Relaxed structures from a DFT study of Sc on Ga's site next to a vacancy of Ga in GaN (P63mc)

They can include metastable forms and reference structures, such as a clean host or a free molecule. Learned potentials proposed many of the starting structures, and made any amorphous part.

A periodic cell (Ga148N150Sc, net moment 3 μB), relaxed in DD-r2SCAN (18.4% exact exchange):
299
Lattice="15.8551 0 0 -7.9275 13.7309 0 0 0 15.4707" pbc="T T T"
Ga 6.361 1.832 0.001
Ga 9.509 1.832 0.002
Ga 3.25 1.882 0.004
Ga 12.651 1.862 0.034
Ga -1.63 4.59 0.034
Ga 1.628 4.59 0.032
Ga 4.772 4.592 0.001
Ga 7.929 4.579 0.001
Ga 11.087 4.583 0.004
Ga -3.174 7.326 0.002
Ga -0.001 7.322 0.002
Ga 3.175 7.33 0.002
Ga 6.343 7.322 0
Ga 9.512 7.32 0.001
Ga 7.922 10.048 0.001
Ga -4.749 10.051 0.001
Ga -1.584 10.068 -0.001
Ga 1.584 10.07 0
Ga 4.753 10.062 0.002
Ga -6.347 12.721 0.004
Ga 0.002 12.814 -0.001
Ga 3.171 12.816 0.002
Ga 6.352 12.772 0.032
N 6.37 1.835 1.943
N 9.509 1.833 1.945
N -0.108 1.893 1.947
N 3.287 1.907 1.911
N 4.775 4.604 1.943
N 7.93 4.58 1.944
N 11.091 4.581 1.946
N -3.175 7.325 1.945
N -0.002 7.327 1.946
N 3.17 7.328 1.946
N 6.343 7.323 1.943
N 9.511 7.319 1.944
N -4.746 10.043 1.943
N 7.913 10.039 1.943
N -1.586 10.07 1.944
N 1.584 10.07 1.944
N 4.752 10.067 1.946
N -6.35 12.677 1.911
N -3.174 12.817 1.943
N -0.001 12.815 1.944
N 3.166 12.815 1.946
N 12.641 1.84 1.955
N -1.615 4.609 1.955
N 1.591 4.585 1.957
N 6.338 12.806 1.957
Sc 1.55 0.936 2.465
Ga 14.253 0.941 2.549
Ga -0.031 3.663 2.549
Ga 4.789 0.924 2.58
Ga 7.936 0.914 2.583
Ga 11.082 0.912 2.588
Ga 3.196 3.695 2.588
Ga 6.346 3.665 2.578
Ga 9.511 3.662 2.58
Ga 12.675 3.667 2.592
Ga -1.591 6.423 2.588
Ga 1.583 6.414 2.585
Ga 4.76 6.421 2.583
Ga 7.926 6.408 2.579
Ga 11.096 6.409 2.58
Ga -3.166 9.147 2.583
Ga 6.332 9.144 2.583
Ga 9.512 9.148 2.578
Ga 0 9.157 2.579
Ga 3.167 9.156 2.581
Ga -4.748 11.867 2.58
Ga -1.586 11.9 2.577
Ga 1.583 11.898 2.579
Ga 4.749 11.899 2.585
Ga 7.911 11.861 2.588
N 4.76 0.917 4.524
N 7.927 0.915 4.526
N 11.089 0.914 4.53
N 14.252 0.912 4.522
N -0.006 3.678 4.522
N 3.173 3.668 4.53
N 6.341 3.663 4.523
N 9.51 3.662 4.525
N 12.679 3.664 4.532
N -1.589 6.416 4.53
N 1.584 6.414 4.527
N 4.756 6.412 4.526
N 7.925 6.409 4.524
N 11.096 6.409 4.525
N -3.171 9.155 4.526
N -0.002 9.157 4.524
N 3.168 9.155 4.525
N 6.338 9.152 4.526
N 9.511 9.154 4.523
N -4.756 11.896 4.524
N -1.587 11.901 4.522
N 1.582 11.9 4.524
N 4.75 11.898 4.527
N 7.923 11.894 4.53
N 1.583 0.917 4.57
Ga -0.011 1.837 5.142
Ga 3.167 1.831 5.161
Ga 6.342 1.832 5.158
Ga 9.509 1.832 5.161
Ga 12.68 1.829 5.157
Ga -1.586 4.581 5.157
Ga 1.579 4.579 5.153
Ga 4.758 4.581 5.16
Ga 7.926 4.578 5.157
Ga 11.095 4.579 5.159
Ga -3.174 7.325 5.161
Ga -0.002 7.327 5.159
Ga 3.169 7.325 5.159
Ga 6.341 7.323 5.16
Ga 9.511 7.323 5.157
Ga -4.758 10.068 5.158
Ga -1.587 10.071 5.157
Ga 1.583 10.07 5.158
Ga 4.754 10.069 5.159
Ga 7.925 10.066 5.16
Ga -6.344 12.818 5.161
Ga -3.173 12.817 5.155
Ga -0.002 12.815 5.157
Ga 3.167 12.815 5.159
Ga 6.337 12.82 5.153
N -0.008 1.835 7.102
N 3.176 1.834 7.109
N 6.343 1.832 7.103
N 9.51 1.832 7.104
N 12.679 1.832 7.104
N -1.589 4.581 7.104
N 1.585 4.579 7.102
N 4.758 4.58 7.103
N 7.927 4.578 7.102
N 11.094 4.579 7.103
N -3.174 7.324 7.104
N -0.001 7.326 7.103
N 3.17 7.325 7.103
N 6.341 7.323 7.104
N 9.511 7.323 7.102
N -4.757 10.068 7.103
N -1.586 10.07 7.102
N 1.584 10.07 7.103
N 4.754 10.069 7.103
N 7.926 10.066 7.103
N -6.343 12.809 7.109
N -3.172 12.816 7.101
N -0.001 12.815 7.102
N 3.168 12.815 7.103
N 6.34 12.815 7.102
Ga 1.581 0.917 7.719
Ga 4.757 0.916 7.734
Ga 7.927 0.915 7.735
Ga 11.095 0.915 7.734
Ga 14.267 0.917 7.729
Ga -0.003 3.662 7.729
Ga 3.171 3.664 7.731
Ga 6.342 3.663 7.734
Ga 9.511 3.663 7.736
Ga 12.681 3.663 7.73
Ga -1.587 6.41 7.734
Ga 1.584 6.409 7.732
Ga 4.756 6.41 7.735
Ga 7.927 6.408 7.735
Ga 11.096 6.409 7.736
Ga -3.171 9.154 7.735
Ga -0.001 9.155 7.736
Ga 3.169 9.155 7.736
Ga 6.34 9.153 7.735
Ga 9.512 9.153 7.734
Ga -4.757 11.899 7.734
Ga -1.587 11.9 7.734
Ga 1.584 11.9 7.736
Ga 4.754 11.9 7.732
Ga 7.925 11.898 7.731
N 1.586 0.915 9.675
N 4.759 0.914 9.679
N 7.928 0.914 9.679
N 11.096 0.914 9.678
N 14.269 0.915 9.681
N -0.001 3.662 9.681
N 3.173 3.664 9.677
N 6.343 3.662 9.678
N 9.512 3.662 9.68
N 12.681 3.663 9.675
N -1.586 6.41 9.678
N 1.585 6.411 9.677
N 4.756 6.409 9.679
N 7.927 6.408 9.68
N 11.098 6.408 9.68
N -3.17 9.153 9.679
N 0 9.154 9.681
N 3.17 9.154 9.681
N 6.34 9.153 9.679
N 9.513 9.152 9.678
N -4.755 11.898 9.679
N -1.584 11.899 9.678
N 1.585 11.9 9.681
N 4.753 11.899 9.677
N 7.926 11.897 9.677
Ga 0.002 1.829 10.297
Ga 3.174 1.832 10.302
Ga 6.344 1.832 10.309
Ga 9.513 1.831 10.312
Ga 12.679 1.834 10.303
Ga -1.591 4.579 10.303
Ga 1.588 4.581 10.301
Ga 4.759 4.579 10.309
Ga 7.928 4.577 10.313
Ga 11.097 4.578 10.312
Ga -3.172 7.323 10.312
Ga 0 7.323 10.313
Ga 3.17 7.324 10.312
Ga 6.342 7.323 10.312
Ga 9.512 7.322 10.313
Ga -4.756 10.066 10.309
Ga -1.585 10.069 10.313
Ga 1.585 10.07 10.314
Ga 4.755 10.069 10.312
Ga 7.927 10.066 10.309
Ga -6.342 12.812 10.302
Ga -3.169 12.814 10.309
Ga 0 12.815 10.313
Ga 3.17 12.815 10.313
Ga 6.34 12.811 10.301
N 12.683 1.835 12.247
N -1.59 4.575 12.247
N 1.589 4.579 12.244
N 6.342 12.811 12.244
N 0.006 1.827 12.266
N 3.175 1.834 12.25
N 6.347 1.833 12.253
N 9.515 1.831 12.256
N 4.761 4.579 12.253
N 7.929 4.577 12.257
N 11.098 4.577 12.258
N -3.171 7.32 12.256
N 0 7.32 12.259
N 3.17 7.323 12.257
N 6.343 7.322 12.256
N 9.513 7.321 12.257
N -4.756 10.064 12.253
N -1.585 10.068 12.257
N 1.585 10.069 12.259
N 4.756 10.069 12.257
N 7.927 10.064 12.253
N -6.343 12.81 12.25
N -3.169 12.814 12.253
N 0.001 12.815 12.257
N 3.173 12.816 12.259
Ga 1.589 0.913 12.866
Ga 4.764 0.914 12.88
Ga 7.931 0.915 12.888
Ga 11.1 0.917 12.891
Ga 14.272 0.916 12.851
Ga 0.001 3.658 12.851
Ga 3.174 3.668 12.877
Ga 6.344 3.662 12.889
Ga 9.513 3.661 12.891
Ga 12.683 3.662 12.889
Ga -1.586 6.405 12.891
Ga 1.586 6.407 12.892
Ga 4.757 6.41 12.888
Ga 7.927 6.408 12.89
Ga 11.098 6.408 12.891
Ga -3.169 9.151 12.888
Ga 0 9.152 12.892
Ga 3.17 9.154 12.89
Ga 6.34 9.152 12.888
Ga 9.513 9.151 12.889
Ga -4.752 11.894 12.88
Ga -1.584 11.899 12.891
Ga 1.587 11.9 12.892
Ga 4.758 11.899 12.892
Ga 7.923 11.894 12.877
N 1.806 0.788 14.795
N 14.067 0.8 14.765
N 4.786 0.91 14.821
N 7.934 0.912 14.832
N 11.09 0.917 14.836
N 3.184 3.683 14.82
N 6.346 3.662 14.835
N 9.511 3.662 14.836
N 12.674 3.667 14.836
N -0.001 3.894 14.765
N -1.591 6.414 14.836
N 1.591 6.415 14.838
N 4.758 6.415 14.832
N 7.927 6.408 14.835
N 11.097 6.409 14.836
N -3.165 9.149 14.832
N 6.337 9.149 14.832
N 9.514 9.15 14.835
N 0.001 9.152 14.836
N 3.169 9.155 14.835
N -4.738 11.876 14.821
N -1.582 11.898 14.836
N 1.587 11.9 14.836
N 4.753 11.891 14.838
N 7.916 11.877 14.82
Ga -3.168 12.813 15.468

A periodic cell (Ga148N150Sc, charge -1, net moment 2 μB), relaxed in DD-r2SCAN (18.4% exact exchange):
299
Lattice="15.8551 0 0 -7.9275 13.7309 0 0 0 15.4707" pbc="T T T"
Ga 6.358 1.829 -0.001
Ga 9.511 1.83 0.003
Ga 12.654 1.861 0.04
Ga -1.627 4.587 0.04
Ga 1.634 4.572 0.028
Ga 7.929 4.578 0.001
Ga 11.089 4.582 0.005
Ga -3.172 7.324 0.003
Ga 0.003 7.318 0.002
Ga 3.177 7.324 0.001
Ga 6.344 7.322 -0.001
Ga 9.513 7.321 0.001
Ga -4.747 10.056 -0.001
Ga 1.587 10.068 -0.001
Ga 4.758 10.063 0.001
Ga 3.177 12.815 0.002
Ga 6.37 12.775 0.028
N 6.372 1.835 1.943
N 9.505 1.833 1.946
N 3.294 1.914 1.895
N 4.776 4.606 1.941
N 7.93 4.581 1.945
N 11.09 4.582 1.948
N -3.177 7.328 1.946
N -0.002 7.329 1.947
N 3.17 7.328 1.946
N 6.343 7.323 1.943
N 9.511 7.319 1.945
N -4.746 10.04 1.943
N 7.912 10.037 1.941
N -1.585 10.069 1.944
N 1.584 10.07 1.944
N 4.752 10.067 1.946
N -6.353 12.667 1.895
N -3.174 12.817 1.936
N 0 12.814 1.944
N 3.165 12.814 1.947
N 12.627 1.841 1.96
N -0.154 1.919 2.006
N -1.623 4.62 1.96
N 1.587 4.585 1.956
N 6.335 12.81 1.956
Sc 1.516 0.955 2.358
Ga 4.776 0.928 2.564
Ga 7.931 0.914 2.581
Ga 11.076 0.912 2.59
Ga 14.243 0.945 2.567
Ga -0.039 3.67 2.567
Ga 3.194 3.686 2.575
Ga 6.343 3.664 2.574
Ga 9.509 3.662 2.58
Ga 12.675 3.666 2.594
Ga -1.594 6.428 2.59
Ga 1.583 6.41 2.582
Ga 4.76 6.418 2.58
Ga 7.926 6.408 2.578
Ga 11.096 6.41 2.58
Ga 6.334 9.145 2.58
Ga -3.168 9.151 2.581
Ga -0.001 9.157 2.578
Ga 3.168 9.156 2.58
Ga 9.512 9.151 2.574
Ga -4.758 11.876 2.564
Ga -1.592 11.903 2.572
Ga 1.582 11.899 2.578
Ga 4.753 11.9 2.582
Ga 7.918 11.867 2.575
N 1.582 0.917 4.521
N 4.759 0.917 4.515
N 7.925 0.915 4.527
N 11.084 0.914 4.533
N 14.237 0.906 4.54
N -0.009 3.694 4.54
N 3.172 3.672 4.523
N 6.341 3.664 4.522
N 9.509 3.662 4.526
N 12.677 3.665 4.536
N -1.592 6.42 4.533
N 1.585 6.417 4.526
N 4.756 6.412 4.526
N 7.925 6.409 4.524
N 11.096 6.41 4.526
N -3.172 9.156 4.527
N -0.002 9.158 4.524
N 3.167 9.156 4.525
N 6.337 9.152 4.526
N 9.51 9.153 4.522
N -4.757 11.896 4.515
N -1.588 11.901 4.519
N 1.581 11.9 4.524
N 4.748 11.896 4.526
N 7.919 11.894 4.523
Ga -0.006 1.834 5.107
Ga 3.155 1.826 5.134
Ga -6.346 12.832 5.134
Ga -3.178 12.819 5.145
Ga 6.336 1.831 5.153
Ga 9.506 1.832 5.162
Ga 12.676 1.829 5.164
Ga -1.588 4.585 5.164
Ga 1.581 4.58 5.154
Ga 4.754 4.578 5.156
Ga 7.924 4.578 5.156
Ga 11.094 4.58 5.16
Ga -3.176 7.329 5.162
Ga -0.002 7.327 5.159
Ga 3.169 7.325 5.157
Ga 6.34 7.324 5.159
Ga 9.51 7.326 5.156
Ga -4.76 10.074 5.153
Ga -1.588 10.073 5.155
Ga 1.583 10.071 5.158
Ga 4.754 10.069 5.157
Ga 7.925 10.071 5.156
Ga -0.005 12.816 5.155
Ga 3.167 12.815 5.159
Ga 6.337 12.818 5.154
N -0.007 1.835 7.084
N 3.173 1.834 7.091
N 6.341 1.832 7.099
N 9.509 1.832 7.106
N 12.675 1.833 7.11
N -1.592 4.583 7.11
N 1.587 4.581 7.104
N 4.758 4.58 7.101
N 7.926 4.578 7.101
N 11.093 4.58 7.104
N -3.175 7.326 7.106
N -0.001 7.326 7.104
N 3.171 7.325 7.103
N 6.341 7.323 7.103
N 9.511 7.323 7.101
N -4.758 10.069 7.099
N -1.586 10.07 7.101
N 1.584 10.07 7.103
N 4.754 10.068 7.103
N 7.926 10.066 7.101
N -6.344 12.812 7.091
N -3.173 12.816 7.094
N -0.002 12.815 7.101
N 3.167 12.815 7.104
N 6.339 12.812 7.104
Ga 1.58 0.918 7.709
Ga 4.75 0.917 7.728
Ga 7.923 0.915 7.734
Ga 11.095 0.915 7.736
Ga 14.273 0.919 7.723
Ga -0.002 3.657 7.723
Ga 3.171 3.658 7.727
Ga 6.34 3.661 7.732
Ga 9.51 3.663 7.737
Ga 12.68 3.664 7.734
Ga -1.587 6.411 7.736
Ga 1.585 6.408 7.733
Ga 4.755 6.408 7.734
Ga 7.926 6.408 7.735
Ga 11.096 6.409 7.737
Ga -3.173 9.157 7.734
Ga -0.002 9.155 7.737
Ga 3.17 9.154 7.737
Ga 6.341 9.155 7.734
Ga 9.512 9.155 7.732
Ga -4.762 11.904 7.728
Ga -1.59 11.902 7.732
Ga 1.583 11.901 7.737
Ga 4.755 11.9 7.733
Ga 7.93 11.901 7.727
N 1.587 0.914 9.661
N 4.757 0.915 9.673
N 7.928 0.914 9.678
N 11.096 0.913 9.68
N 14.272 0.916 9.675
N 0 3.659 9.675
N 3.174 3.66 9.672
N 6.344 3.662 9.676
N 9.513 3.662 9.681
N 12.68 3.663 9.677
N -1.585 6.411 9.68
N 1.586 6.411 9.677
N 4.756 6.408 9.678
N 7.928 6.407 9.68
N 11.098 6.408 9.681
N -3.17 9.154 9.678
N 0 9.154 9.681
N 3.17 9.154 9.681
N 6.341 9.153 9.678
N 9.513 9.152 9.676
N -4.757 11.9 9.673
N -1.585 11.899 9.676
N 1.585 11.9 9.681
N 4.753 11.898 9.677
N 7.93 11.897 9.672
Ga 0.011 1.824 10.307
Ga 3.166 1.827 10.314
Ga 6.34 1.83 10.309
Ga 9.512 1.83 10.314
Ga 12.684 1.831 10.303
Ga -1.586 4.576 10.303
Ga 1.59 4.577 10.299
Ga 4.757 4.575 10.309
Ga 7.927 4.576 10.314
Ga 11.098 4.577 10.315
Ga -3.171 7.324 10.314
Ga 0.001 7.322 10.316
Ga 3.171 7.322 10.314
Ga 6.342 7.323 10.313
Ga 9.513 7.324 10.314
Ga -4.757 10.071 10.309
Ga -1.586 10.07 10.313
Ga 1.585 10.069 10.315
Ga 4.757 10.069 10.314
Ga 7.929 10.07 10.309
Ga -6.341 12.821 10.314
Ga -3.173 12.816 10.309
Ga -0.001 12.815 10.313
Ga 3.172 12.815 10.316
Ga 6.344 12.812 10.299
N 3.173 1.832 12.249
N 6.349 1.832 12.249
N 12.685 1.834 12.245
N -1.588 4.574 12.245
N 1.591 4.578 12.239
N -4.754 10.063 12.249
N -6.343 12.813 12.249
N -3.168 12.813 12.248
N 6.344 12.81 12.239
N 0.015 1.822 12.26
N 9.517 1.83 12.257
N 4.763 4.579 12.251
N 7.93 4.577 12.257
N 11.1 4.576 12.26
N -3.169 7.319 12.257
N 0.002 7.32 12.26
N 3.172 7.322 12.258
N 6.344 7.322 12.256
N 9.515 7.32 12.257
N -1.583 10.067 12.257
N 1.587 10.068 12.259
N 4.758 10.069 12.258
N 7.928 10.062 12.251
N 0.003 12.814 12.257
N 3.175 12.815 12.26
Ga 14.287 0.917 12.848
Ga 0.007 3.645 12.848
Ga 4.757 0.915 12.888
Ga 7.929 0.915 12.89
Ga 11.105 0.917 12.892
Ga 3.174 3.659 12.88
Ga 6.343 3.659 12.889
Ga 9.514 3.66 12.892
Ga 12.688 3.659 12.889
Ga -1.584 6.401 12.892
Ga 1.588 6.4 12.894
Ga 4.758 6.406 12.891
Ga 7.929 6.407 12.891
Ga 11.1 6.407 12.892
Ga -3.17 9.152 12.89
Ga 0.001 9.151 12.894
Ga 3.173 9.153 12.892
Ga 6.344 9.153 12.891
Ga 9.516 9.154 12.889
Ga -4.757 11.899 12.888
Ga -1.587 11.901 12.892
Ga 1.588 11.9 12.894
Ga 4.764 11.901 12.894
Ga 7.931 11.898 12.88
Ga 1.598 0.908 12.982
N 14.054 0.794 14.755
N 4.81 0.911 14.819
N 7.943 0.912 14.832
N 11.094 0.916 14.836
N 3.19 3.675 14.816
N 6.351 3.662 14.834
N 9.513 3.661 14.837
N 12.676 3.666 14.837
N -0.003 3.909 14.755
N -1.589 6.411 14.836
N 1.594 6.411 14.839
N 4.761 6.411 14.834
N 7.929 6.407 14.835
N 11.099 6.407 14.837
N -3.161 9.142 14.832
N 0.004 9.15 14.838
N 6.342 9.148 14.834
N 9.517 9.145 14.834
N 3.172 9.153 14.836
N -4.726 11.856 14.819
N -1.576 11.894 14.835
N 1.591 11.899 14.838
N 4.758 11.891 14.839
N 7.925 11.877 14.816
N 1.708 0.845 14.852
Ga 3.191 1.827 15.432
Ga -6.329 12.8 15.432
Ga 4.766 4.577 15.469
Ga -1.584 10.068 15.469
Ga 7.932 10.06 15.469
Ga -3.175 12.817 15.456
Ga 0.002 12.814 15.469

A periodic cell (Ga148N150Sc, charge -2, net moment 1 μB), relaxed in DD-r2SCAN (18.4% exact exchange):
299
Lattice="15.8551 0 0 -7.9275 13.7309 0 0 0 15.4707" pbc="T T T"
Ga 3.203 1.812 0.001
Ga 6.358 1.831 0.007
Ga 9.506 1.831 0.002
Ga 1.595 4.613 -0.001
Ga 4.76 4.58 0.004
Ga 7.929 4.579 -0.001
Ga -3.178 7.331 0.003
Ga 3.179 7.334 0.002
Ga 6.345 7.324 0
Ga -1.587 10.069 -0.001
Ga 1.586 10.07 -0.001
Ga 4.754 10.059 -0.001
Ga -3.177 12.807 0
Ga -0.001 12.814 -0.001
N -0.009 1.838 1.949
N 9.513 1.832 1.949
N 12.676 1.83 1.937
N -1.589 4.585 1.94
N 1.593 4.586 1.949
N 4.766 4.585 1.95
N 7.931 4.578 1.946
N 11.098 4.577 1.941
N -3.172 7.322 1.95
N 0.001 7.325 1.945
N 3.175 7.326 1.949
N 6.344 7.322 1.947
N 9.513 7.319 1.943
N -4.752 10.057 1.947
N -1.583 10.067 1.947
N 1.587 10.069 1.946
N 4.755 10.065 1.947
N 7.926 10.059 1.941
N 0.003 12.815 1.946
N 3.17 12.814 1.942
N 6.339 12.806 1.939
N 3.213 1.85 1.974
N 6.356 1.833 1.953
N -6.336 12.78 1.956
N -3.166 12.814 1.951
Ga 1.588 0.914 2.5
Ga 4.765 0.916 2.586
Ga 7.933 0.914 2.582
Ga 11.103 0.915 2.574
Ga 14.282 0.92 2.553
Ga 0 3.648 2.559
Ga 3.176 3.664 2.582
Ga 6.345 3.662 2.58
Ga 9.516 3.662 2.577
Ga 12.689 3.658 2.567
Ga -1.585 6.406 2.576
Ga 1.587 6.408 2.579
Ga 4.76 6.41 2.58
Ga 7.93 6.408 2.578
Ga 11.098 6.406 2.576
Ga -3.171 9.152 2.579
Ga 0 9.154 2.577
Ga 3.173 9.155 2.581
Ga 6.345 9.154 2.575
Ga 9.513 9.154 2.572
Ga -4.758 11.894 2.576
Ga -1.585 11.9 2.577
Ga 1.588 11.9 2.576
Ga 4.761 11.901 2.573
Ga 7.933 11.898 2.566
N 1.591 0.913 4.491
N 4.766 0.912 4.532
N 7.931 0.914 4.527
N 11.098 0.915 4.521
N 14.265 0.912 4.511
N 0 3.668 4.515
N 3.173 3.668 4.53
N 6.344 3.663 4.526
N 9.513 3.662 4.523
N 12.684 3.661 4.517
N -1.586 6.409 4.523
N 1.586 6.412 4.524
N 4.758 6.41 4.526
N 7.928 6.407 4.524
N 11.097 6.407 4.522
N -3.169 9.152 4.524
N 0.001 9.154 4.523
N 3.171 9.154 4.526
N 6.341 9.152 4.521
N 9.513 9.151 4.519
N -4.75 11.894 4.524
N -1.581 11.897 4.522
N 1.586 11.899 4.522
N 4.753 11.898 4.52
N 7.924 11.896 4.518
Ga 0.007 1.825 5.126
Ga 3.163 1.824 5.141
Ga -6.342 12.823 5.135
Ga 6.343 12.818 5.148
Ga 6.343 1.831 5.159
Ga 9.516 1.83 5.157
Ga 12.69 1.828 5.15
Ga -1.582 4.573 5.152
Ga 1.581 4.576 5.153
Ga 4.756 4.577 5.158
Ga 7.928 4.577 5.159
Ga 11.102 4.575 5.155
Ga -3.171 7.322 5.156
Ga -0.001 7.323 5.155
Ga 3.171 7.323 5.158
Ga 6.343 7.325 5.159
Ga 9.514 7.325 5.158
Ga -4.758 10.069 5.155
Ga -1.586 10.069 5.157
Ga 1.586 10.07 5.157
Ga 4.759 10.07 5.155
Ga 7.928 10.072 5.152
Ga -3.17 12.812 5.154
Ga 0 12.814 5.158
Ga 3.173 12.815 5.154
N -0.002 1.831 7.077
N 3.166 1.828 7.092
N 6.343 1.833 7.102
N 9.511 1.831 7.101
N 12.683 1.831 7.095
N -1.587 4.577 7.096
N 1.582 4.58 7.095
N 4.759 4.579 7.101
N 7.926 4.577 7.104
N 11.096 4.578 7.099
N -3.173 7.323 7.099
N -0.001 7.325 7.098
N 3.171 7.324 7.101
N 6.341 7.323 7.103
N 9.512 7.323 7.102
N -4.759 10.066 7.095
N -1.586 10.069 7.1
N 1.584 10.07 7.101
N 4.756 10.068 7.099
N 7.927 10.066 7.093
N -6.343 12.817 7.082
N -3.168 12.813 7.093
N -0.001 12.815 7.102
N 3.168 12.815 7.097
N 6.338 12.817 7.089
Ga 1.571 0.913 7.738
Ga 4.751 0.912 7.724
Ga 7.926 0.915 7.737
Ga 11.101 0.916 7.733
Ga 14.277 0.918 7.738
Ga -0.001 3.65 7.739
Ga 3.166 3.659 7.722
Ga 6.339 3.661 7.74
Ga 9.513 3.662 7.737
Ga 12.685 3.66 7.733
Ga -1.587 6.406 7.733
Ga 1.583 6.406 7.733
Ga 4.756 6.407 7.738
Ga 7.927 6.409 7.739
Ga 11.097 6.408 7.737
Ga -3.176 9.156 7.737
Ga -0.002 9.154 7.737
Ga 3.172 9.155 7.736
Ga 6.345 9.158 7.738
Ga 9.511 9.159 7.74
Ga -4.762 11.903 7.73
Ga -1.59 11.9 7.738
Ga 1.586 11.901 7.737
Ga 4.76 11.903 7.732
Ga 7.928 11.903 7.727
N 1.567 0.915 9.675
N 4.754 0.911 9.663
N 7.922 0.915 9.679
N 11.091 0.914 9.672
N 14.268 0.914 9.67
N -0.001 3.663 9.672
N 3.168 3.663 9.661
N 6.337 3.66 9.683
N 9.509 3.662 9.68
N 12.679 3.663 9.671
N -1.589 6.414 9.671
N 1.584 6.414 9.674
N 4.754 6.406 9.681
N 7.925 6.407 9.682
N 11.095 6.409 9.679
N -3.174 9.156 9.676
N -0.002 9.156 9.679
N 3.169 9.154 9.678
N 6.341 9.153 9.678
N 9.51 9.158 9.68
N -4.749 11.9 9.654
N -1.585 11.9 9.679
N 1.582 11.9 9.679
N 4.748 11.897 9.671
N 7.918 11.898 9.65
Ga 3.141 1.814 10.271
Ga 6.329 1.825 10.316
Ga 9.51 1.829 10.313
Ga 12.688 1.828 10.313
Ga -1.585 4.575 10.312
Ga 1.58 4.574 10.302
Ga 4.744 4.571 10.317
Ga 7.923 4.576 10.318
Ga 11.099 4.577 10.316
Ga -3.174 7.327 10.314
Ga -0.005 7.322 10.313
Ga 3.168 7.324 10.314
Ga 6.339 7.326 10.316
Ga 9.511 7.331 10.318
Ga -4.761 10.086 10.325
Ga -1.591 10.069 10.314
Ga 1.584 10.07 10.314
Ga 4.758 10.071 10.313
Ga 7.927 10.088 10.328
Ga -3.184 12.812 10.313
Ga -0.004 12.814 10.316
Ga 3.172 12.817 10.314
Ga 6.348 12.814 10.304
Ga 0 1.826 10.415
Ga -6.347 12.814 10.363
N 12.626 1.834 12.242
N 3.388 1.957 12.173
N -1.624 4.631 12.242
N 1.586 4.605 12.239
N -6.331 12.661 12.2
N 6.329 12.798 12.236
N 6.342 1.826 12.259
N 9.494 1.831 12.255
N -0.148 1.931 12.277
N 4.751 4.583 12.262
N 7.919 4.575 12.261
N 11.087 4.58 12.258
N -3.179 7.33 12.254
N -0.004 7.333 12.257
N 3.17 7.329 12.256
N 6.335 7.316 12.259
N 9.507 7.322 12.259
N -4.737 10.042 12.259
N 7.904 10.049 12.263
N -1.582 10.065 12.258
N 1.584 10.07 12.257
N 4.749 10.063 12.255
N -3.164 12.802 12.255
N -0.002 12.812 12.26
N 3.163 12.811 12.257
Ga 4.771 0.87 12.923
Ga 7.923 0.912 12.893
Ga 11.082 0.914 12.89
Ga 14.256 0.911 12.85
Ga -0.023 3.69 12.856
Ga 3.136 3.698 12.922
Ga 6.331 3.657 12.893
Ga 9.508 3.661 12.89
Ga 12.688 3.657 12.876
Ga -1.599 6.425 12.893
Ga 1.58 6.418 12.892
Ga 4.753 6.411 12.894
Ga 7.924 6.41 12.89
Ga 11.095 6.411 12.888
Ga -3.174 9.153 12.894
Ga -0.001 9.157 12.893
Ga 3.171 9.157 12.891
Ga 6.34 9.154 12.891
Ga 9.51 9.172 12.881
Ga -4.795 11.915 12.884
Ga -1.591 11.893 12.894
Ga 1.585 11.899 12.892
Ga 4.763 11.9 12.887
Ga 7.965 11.943 12.877
N 14.137 0.827 14.785
N 4.808 0.907 14.847
N 7.932 0.913 14.838
N 11.063 0.91 14.836
N 6.346 3.663 14.841
N 9.511 3.662 14.837
N 12.686 3.661 14.83
N 0.008 3.828 14.789
N -1.599 6.441 14.838
N 1.601 6.444 14.836
N 4.76 6.412 14.84
N 7.927 6.406 14.837
N 11.097 6.407 14.837
N -3.164 9.149 14.841
N 6.339 9.147 14.84
N 9.514 9.147 14.834
N 0.002 9.159 14.838
N 3.169 9.155 14.837
N -4.724 11.86 14.836
N -1.579 11.896 14.84
N 1.582 11.897 14.838
N 4.734 11.869 14.833
N 7.927 11.892 14.837
N 3.178 3.675 14.85
N 1.723 0.859 14.993
Sc 0.055 1.803 15.248
Ga -6.307 12.811 15.435
Ga 12.663 1.815 15.454
Ga -1.588 4.606 15.458
Ga 11.104 4.574 15.463
Ga -0.001 7.328 15.467
Ga 9.512 7.325 15.465
Ga -4.752 10.06 15.466
Ga 7.93 10.076 15.458
Ga 3.171 12.812 15.463
Ga 6.328 12.785 15.453
